Calculated properties

- amorphous InGaZnO4 (cooled at 3 K/ps), Ga atom (bonded to 4 O at 1.79 to 1.88 Å), defect-free, quenched sample 8: r2SCAN (remark: such values missed their lab check; a learned potential made the glass; the sign means little, as η is near 1) C_Q (e²qQ/h) of ⁷¹Ga 23.6 MHz, ηQ 0.99